Calculated properties

## thermal ALD of IrAl on Al/Ir-terminated IrAl(110) from Ir(EtCp)(cod), then Al(CH3)2Cl, then H2, doses: 10 Pa for 2 s then 100 Pa for 10 s then 100 Pa for 10 s, with 5 s purges, cod: 1,5-cyclooctadiene
a mean-field microkinetic model on RPBE//rev-vdW-DF2 (worse than guessing on published processes) results
remark: this model missed its lab check; the model has no sink for the precursor's carbon, so any that stays limits growth; saturation is unsure, as dense layers rebuild the surface; no growth of IrAl, with solid C favoured; that may be false, as this functional puts deposition too far uphill
net growth per cycle of aluminum at a deposition temperature of 400 °C: 0.00 atoms/nm²

## reaction Ti(N(CH3)2)2Cl2* → Ti(CH3NCH2)(N(CH3)2)Cl2* + H* on Si-terminated C54-TiSi2(111) precovered with 8.8 Cl per nm², lateral cell area: 1.36 nm²
harmonic transition-state theory on rev-vdW-DF2 results
remark: this method missed its lab check on clean surfaces' barriers; the barrier may be too high, as the path starts above the reactants' lowest state; the surface itself rearranges; counts from the reactant's rearranged layer; the top may be too high, as its layer is in a higher form than the reactant's; the search may have missed a lower arrangement of the layer; may include a further rebuilding of the surface; may be too fast, as any rise to the separated fragments isn't counted
log10 γ (reaction probability per gas-phase collision with the surface, no blocking by the layer, 300 °C): -12.7

## zinc-blende GaAs (F-43m), Sn on Ga's site next to a vacancy of As, charge +1, spin 1/2, about Cs symmetry, nucleus: Ga with 4 As at 2.45 to 2.46 Å, 7.85 Å from the atom with the most spin
PBEsol on HSE06 geometries results
remark: this charge is never the stable one; the isotropic part lacks core polarization
isotropic hf interaction constant a of ⁶⁹Ga: 102 MHz
axial hyperfine coupling constant b of ⁶⁹Ga (with A∥ = a + 2b): 5.62 MHz

## reaction HI* → H* + I* on Ir(111) precovered with 1.9 (MeCp) per nm², lateral cell area: 1.61 nm²
RPBE//rev-vdW-DF2 results
remark: the saddle is mainly another motion than the bond's breaking
E$_{a}$,rev (from separately adsorbed products): 1.87 eV

## MoH2Cp2 adsorbed on Si-terminated tetragonal MoSi2(112) precovered with 3.6 N(CH3)2 per nm², lateral cell area: 1.65 nm²
optB88-vdW//rev-vdW-DF2 results
remark: the same calculation in rev-vdW-DF2 missed its lab check on clean surfaces; an adsorbed state may be short-lived; it binds differently on the clean surface
change in adsorption energy relative to the clean surface (positive = weaker binding): 0.72 eV

## bare MgO(100), etch step CCl4(g) → CCl3 (on 2 Mg) + Cl (on 2 Mg), where the CCl3 is held only through its Cl, with no bond from its C to the surface (CCl4 breaking its C-Cl bond), 1.41 nm² cell
r2SCAN+rVV10 results
remark: a far lower form of the product probably exists
shift in the cell's outward dipole moment in the adsorbed-product state, referenced to the surface before the step: -0.22 e Å

## unsaturated Ga bond with As_2O back-bonds near the interface of Al$_{2}$O$_{3}$ on cation-terminated In$_{0.5}$Ga$_{0.5}$As(001), 0.5 Å into the In0.5Ga0.5As from interface 1, the upper cation-terminated (001) face of In0.5Ga0.5As against Al2O3, total charge 0, reaction: Ga-H + H′2 → Ga-H′ + HH′
HSE06 results
remark: one path at one site in one model; not checked against measurements
ΔE$_{IS}$ relative to a lone neutral passivated DB and H$_{2}$ gas: 0.01 eV
transition-state energy relative to the isolated neutral passivated site and gas-phase H$_{2}$: 1.31 eV
energy of the final configuration relative to an isolated uncharged passivated centre and one H$_{2}$ molecule in vacuum: 0.07 eV

## O-covered W(110) (2×1, 0.5 ML, threefold hollows), band of the Hf-Cl stretch of Cl bonded to Hf (one mode per cell) at the reacting site after the step HfCl4 → HfCl3* + Cl*, A$_{cell}$ = 1.1 nm²
rev-vdW-DF2 results
remark: such values missed their lab check in r2SCAN+rVV10; the product may have lower forms
harmonic frequency: 369 cm^-1